Calculated properties

formula; space group; functional; result
RuTi2Zr; P4/mmm; r²SCAN; "Re(ε) at 633 nm 0.41; Im(ε) at 633 nm 29"
In8Ag4Eu; I4/mmm; r²SCAN; g(E_F) 0.31 per eV per atom